Simulation summary

When a surface O atom (bonded to Si, and to Al of the adsorbate; 0.4 Å below the adsorbate-free surface's top heavy atom) beside reacted AlMe3 (split into C2H6Al (on F and O) and CH3 (on Si)) on amorphous SiO2 with 4.1 F per nm² (coverage 0.69 per nm²) is calculated with HSE06 ΔSCF on r2SCAN+rVV10 geometries (remark: its lab check passed, but had no case like this; one small patch, and a learned potential made the glass; the surface is metastable, as it has a lower form; other products may be lower), the O 1s core-electron binding energy (CEBE) from the adsorbate-free substrate's vacuum level on a scale anchored to one measured line is 537.60 eV and the oxygen 1s core-electron binding energy shift (ΔCEBE) from the same level in the substrate is -1.20 eV.